With ωB97M-V//ωB97X-D3(BJ), we obtain for gaseous PMe2 (name: dimethylphosphorus) (remark: not checked against measurements) a vertical ionization energy of 7.98 eV, an adiabatic ionization energy of 7.76 eV, a vertical electron affinity of 0.51 eV, an adiabatic electron affinity of 0.60 eV and an anion vertical detachment energy of 0.63 eV.